{"compound": "trigonal NiPtBi2", "space_group": "P-3m1, trigonal", "system": "(11-20) face, 10.7 Å film", "method": "r2SCAN", "surface energy [J/m2]": 0.7}
{"compound": "HfPdSb", "space_group": "P-62m", "method": "HSE06", "computed band gap [eV]": 0.0}
{"compound": "stannite Cu2HgSiTe4", "system": "Ir_Cu center, 1 in 8", "method": "AM05", "remark": "doubtful: the moment doesn't fit the electron count, so bands are partly filled on this k-mesh", "net spin moment of the cell [μB]": 0.691, "largest spin moment on one atom [μB]": 0.248}
{"compound": "orthorhombic La2STe2", "space_group": "Cmc21, orthorhombic", "method": "PBEsol", "volume [Å³/atom]": 32}
{"compound": "BaPtIn3", "space_group": "I4mm", "method": "r2SCAN", "density of states within about 0.2 eV of the Fermi level [states/eV per atom]": 0.469}
{"compound": "trigonal Co4NiCu", "space_group": "P3m1, trigonal", "system": "(11-20) face, 3.7 Å film", "method": "r2SCAN", "surface energy [J/m2]": 2.4}
{"compound": "Ti3GeC", "space_group": "Cmcm", "system": "(110) surface, 12.1 Å film", "method": "r2SCAN", "density of states within about 0.2 eV of the Fermi level [states/eV per atom]": 0.730}
{"compound": "tetragonal TiCu6GeSe8", "space_group": "I-4m2, tetragonal", "system": "I_Se center (next to 3 Cu and 1 Ti), 1 in 16", "method": "SOGGA", "density of states within about 0.4 eV of the Fermi level [states/eV per atom]": 0.475}
{"compound": "monoclinic Hf3PtS4Te4", "space_group": "P2/m, monoclinic", "system": "neutral Va_Te center (site 2 of 2), 24-atom cell", "method": "HSE06+D3(BJ)", "remark": "doubtful: the average over energy may be far from the value at the Fermi level itself, and can even change the other way", "density of states within about 0.4 eV of the Fermi level [states/eV per atom]": 0.246}
{"compound": "rhombohedral Ba2PbB6O12", "space_group": "R-3, rhombohedral", "system": "neutral Va_O center (next to 1 B), 42-atom cell", "method": "PBEsol", "computed widest gap near the Fermi level [eV]": 2.412, "computed gap between filled and empty levels [eV]": 2.412}
{"compound": "hexagonal ScGaAl", "space_group": "P-6m2, hexagonal", "system": "Zn_Ga center, 1 in 12", "method": "r2SCAN", "substitution energy [eV]": 0.1}
{"compound": "W2MoTe6", "space_group": "P3m1", "system": "neutral Te vacancy (site 1 of 6), 36-atom cell", "method": "r2SCAN+rVV10", "mean outward shift of the defect site's first shell of neighbours [Å]": -0.180, "largest shift of a host atom [Å]": 0.217}
{"compound": "cubic ScFe4Ga", "space_group": "F-43m, cubic", "system": "W_Sc center, 1 in 4", "method": "r2SCAN+rVV10", "density of states within about 0.4 eV of the Fermi level [states/eV per atom]": 0.770, "spin polarisation near the Fermi level [%]": -24.13, "net spin moment of the cell [μB]": 33.71, "largest spin moment on one atom [μB]": 2.509}
{"compound": "tetragonal CaNiAgGe", "space_group": "P4/nmm, tetragonal", "system": "(100) face, 7.9 Å film", "method": "HSE06", "work function [eV]": 3.2}
{"compound": "ZrPdNiSn", "space_group": "F-43m", "system": "neutral Sn vacancy, 32-atom cell", "method": "r2SCAN", "density of states within about 0.4 eV of the Fermi level [states/eV per atom]": 0.487}
{"compound": "tetragonal PbSn4STe4", "space_group": "I4/mmm, tetragonal", "method": "PET-OMAD-S (machine-learned potential)", "elastic constant C44 [GPa]": 9.64, "Poisson's ratio (Hill average)": 0.283}
{"compound": "Ir5Al", "space_group": "Cmmm", "system": "Ag substituting for Ir (site 1 of 3), 1 in 30", "method": "r2SCAN", "density of states within about 0.4 eV of the Fermi level [states/eV per atom]": 0.831}
{"compound": "Ti4Ir3", "space_group": "P63/m", "method": "optB88-vdW", "remark": "doubtful: it includes the strain energy of another functional's geometry", "formation energy [eV/atom]": -0.8}
{"compound": "rhombohedral Y2Sc2GaN5", "space_group": "R3m, rhombohedral", "system": "P_N center (next to 3 Ga and 3 Y), 1 in 15", "method": "LDA", "computed widest gap near the Fermi level [eV]": 0.362, "computed gap between filled and empty levels [eV]": 0.362}
{"compound": "La2O", "space_group": "P4/mmm", "system": "(110) surface, 10.2 Å film", "method": "HSE06", "computed band gap [eV]": 0.0}
{"compound": "tetragonal RhCu5", "space_group": "P4/mmm, tetragonal", "system": "(110) face, 11.0 Å film", "method": "r2SCAN+SOC", "remark": "doubtful: it includes the strain energy of another functional's geometry", "surface energy [J/m2]": 1.9}
{"compound": "orthorhombic Sc2InN3", "space_group": "Cmcm, orthorhombic", "method": "HSE06", "volume [Å³/atom]": 12}
{"compound": "HfNi2As2", "space_group": "P-3m1", "method": "OFR2", "density of states within about 0.4 eV of the Fermi level [states/eV per atom]": 0.618}
{"compound": "K2NaSbCl6", "space_group": "R3", "system": "Ra substituting for K (site 2 of 2), 1 in 8", "method": "HSE06", "remark": "doubtful: it includes the strain energy of another functional's geometry", "substitution energy [eV]": -0.2}
{"compound": "rhombohedral CdZn5S6", "space_group": "R3, rhombohedral", "system": "Te_S center (site 4 of 4), 1 in 12", "method": "r2SCAN+D3(BJ)-ATM", "computed widest gap near the Fermi level [eV]": 2.245, "computed gap between filled and empty levels [eV]": 2.245}
{"compound": "orthorhombic Ca3NbN3", "space_group": "Cmcm, orthorhombic", "system": "neutral Va_Ca center (4-fold site), 28-atom cell, from the pure elements", "method": "WC", "remark": "doubtful: it includes the strain energy of another functional's geometry", "formation energy [eV]": 4.2}
{"compound": "Mo3Si4", "space_group": "I4/mmm", "system": "neutral Si-on-Mo antisite (14-fold site), 35-atom cell, Si-rich", "method": "r2SCAN", "formation energy [eV]": 1.6}
{"compound": "monoclinic Mg11YCu", "space_group": "C2/m, monoclinic", "system": "neutral Y_Cu center, 52-atom cell, from the pure elements", "method": "AM05", "remark": "doubtful: it includes the strain energy of another functional's geometry", "formation energy [eV]": 0.8}
{"compound": "monoclinic SrCaMg5Ag", "space_group": "Pm, monoclinic", "method": "LAK", "remark": "doubtful: it includes the strain energy of another functional's geometry", "energy of mixing from SrCaAg6 and SrCaMg6 in the Pmm2 structure [meV/atom]": -13.53}
{"compound": "orthorhombic CsO4I", "space_group": "Pnma, orthorhombic", "system": "(001) face, 21.6 Å film", "method": "HSE06", "computed band gap [eV]": 4.8}
{"compound": "Ca4Sn2N", "space_group": "I41/amd", "system": "(001) surface, 21.5 Å film", "method": "LDA", "computed band gap [eV]": 0.0}
{"compound": "hexagonal LaMn3Ge2", "space_group": "P63/mmc, hexagonal", "system": "Cu_Mn center (7-fold site), 16.7% Cu", "method": "WC", "largest spin moment on one atom [μB]": 3.278}